DFT results

A Fe_{Ti} center in anatase (titanium dioxide) (charge 0, spin 2, about D2d symmetry, nucleus: Fe with 6 O at 1.83 to 1.98 Å, part of the defect and with the most spin) was studied in PBEsol on HSE06 geometries (remark: transition-metal guests' couplings missed their lab check; the orbital term is left out, and may be large), where its A_iso(⁵⁷Fe) equals -15.5 MHz and its axial component T of the ⁵⁷Fe hyperfine tensor (A∥ = a_iso + 2T) equals -4.03 MHz.
Interstitial Fe in α-Al2O3 [R-3c] (charge 0, spin 1, about S6 symmetry, nucleus: Fe with 2 Al at 2.13 Å and 6 O at 2.13 Å, part of the defect and with the most spin) was studied in DD-PBE0 on HSE06 geometries (remark: transition-metal guests' couplings missed their lab check; the orbital term is left out, and may be large), where its A_iso(⁵⁷Fe) equals -33.7 MHz and its axial component T of the ⁵⁷Fe hyperfine tensor (A∥ = a_iso + 2T) equals -3.75 MHz.